First-principles data

Task: estimate the transition-state theory on RPBE with r2SCAN+rVV10's prefactor result for an Au adatom on Cu(111) (remark: the same calculation in r2SCAN+rVV10 missed its lab check on barriers; only a scale, as the barrier is under 3 kT).
Answer: k<sub>hop</sub> per path along the easiest direction (T = 25 °C) 1.1e+11 s⁻¹, k<sub>hop</sub> per path along the easiest direction (T = 100 °C) 1.7e+11 s⁻¹, k<sub>hop</sub> per path along the easiest direction (T = 250 °C) 3e+11 s⁻¹ and k<sub>hop</sub> per path along the easiest direction (T = 400 °C) 4.1e+11 s⁻¹

Task: estimate the LAK on r2SCAN geometries result for an O atom (bonded to 3 Ga; 3.63 Å from the defect) at interstitial H (charge -1; as a hydroxyl; nearest metals Ga at 2.4 Å, Ga at 2.4 Å, Ga at 2.5 Å, Ga at 2.8 Å and Ga at 3.2 Å) in amorphous Ga<sub>2</sub>O<sub>3</sub> (a-Ga<sub>2</sub>O<sub>3</sub>) (remark: such values missed their lab check; a learned potential made the glass; metals trap two of the electrons, and in HSE06 such forms are almost never as stable as charge +1; includes a lasting rearrangement of the glass).
Answer: C_Q(¹⁷O) 4.86 MHz

Task: estimate the LAK on r2SCAN geometries result for the metal atom (of those within 4 Å) whose 1s level changes most at interstitial H (charge +1) in underdense amorphous InGaZnO<sub>4</sub> of density 4.75 g/cm³ (remark: such values missed their lab check; a learned potential made the glass; some sites aren't minima in HSE06; some sites include a lasting rearrangement of the glass).
Answer: absolute ⁶⁷Zn C_Q (mean of 11 sites where that metal is Zn) 35.9 MHz, minimum magnitude of the ⁶⁷Zn quadrupolar coupling constant C_Q over 11 sites where that atom is Zn 9.4 MHz, ⁶⁷Zn NMR quadrupolar coupling magnitude abs(C_Q), highest of 11 Zn sites 56.5 MHz, site-to-site variation in the absolute ⁶⁷Zn quadrupole coupling constant C_Q (1σ, 11 zinc sites) 17.4 MHz, size of the quadrupole coupling C_Q of ⁶⁷Zn (mean over the 4 sites where it's bonded to 3 O) 51.6 MHz and size of the quadrupole coupling C_Q of ⁶⁷Zn (mean over the 7 sites where it's bonded to 4 O) 26.8 MHz

Q: What does transition-state theory on PBE0-D3(BJ) give for the gas-phase reaction TeBr2 + H2O → TeBr(OH) + HBr (remark: not checked against measurements; the saddle lies below the separated products; the barrier from the reactants' complex may be much higher)?
A: The log10 of the rate per molecule in s⁻¹ at a co-reactant partial pressure of 100 Pa and 200 °C is -4.8, the log10 of the rate per molecule in s⁻¹ at a co-reactant partial pressure of 100 Pa and 300 °C is -3.5 and the log10 of the rate per molecule in s⁻¹ at a co-reactant partial pressure of 100 Pa and 400 °C is -2.6.

Q: What does r2SCAN+SOC give for Pd5Al3 [Pbam] (r2SCAN structure, axes c < a < b)?
A: The G/A (ballistic) across (111) is 0.434 ×10¹⁵ S/m².

Q: What does HSE06 ΔSCF on r2SCAN+rVV10 geometries give for a Ti atom (bonded to 4 Br, and to 2 O of the surface) of intact adsorbed TiBr4 on amorphous Al<sub>2</sub>O<sub>3</sub> bearing 7.2 OH groups per square nanometer (surface concentration Γ = 0.90 nm⁻²) (remark: not checked against measurements; one small patch, and a learned potential made the glass; the surface is metastable, as it has a lower form; partly dissociated, with a bond stretched by over 18%; a bond of the surface opens; less sure, as electrons probably drifted into a level that the hole pulls down; less sure for a transition metal in a compound)?
A: The shift in Ti 2p3/2 core ionisation energy relative to titanium attached to 4 Br in TiBr<sub>4</sub> gas is -1.36 eV.

Q: What does TASK on r2SCAN+rVV10 geometries give for 2H-WSe2 (P63/mmc) with As on 6.25% of the Se sites (2.0×10²¹ cm⁻³) (bulk layered crystal, periodic array of neutral dopants, at the undoped r2SCAN+rVV10 lattice, no spin-orbit coupling) (remark: the same calculation in HSE06 missed its lab check)?
A: The optical mass m<sub>opt</sub> of the pristine host in the rigid-band approximation (RBA) at equivalent hole doping is 0.867 mₑ and the bare plasma frequency ω<sub>p</sub> of the pristine host under rigid-band p-type doping to the same carrier density is 1.79 eV.

Task: estimate the rev-vdW-DF2 on r2SCAN+rVV10 geometries result for the reaction Si-CH3 + HF → Si-F + CH4 of one molecule with one Si-CH3 bond in hydrogenated a-SiC containing 42 atom % H (Si<sub>40</sub>C<sub>44</sub>H<sub>60</sub> supercell) (at one 1.88 Å bond picked for a low transition state, with the attacked Si bonded to 2 C and 2 Si, and the leaving C to 3 H and 1 Si at angles of 108°, 109° and 114° to the bond) (remark: not checked against measurements; the glass is a bond-switching model).
Answer: insertion energy of the intact molecule from the gas phase to a site beside the bond in the empty glass -0.10 eV